Compound; Symmetry; Theory; Remark; Residual resistivity per at.% excess Rh in the dilute limit, with Si vacancies as the compensating defect [μΩ-cm]
RhSi; P213; r2SCAN + defect scattering theory; "not checked against measurements; only the initial slope, as a whole at.% may add far less; may not be converged with the cell's size"; 1140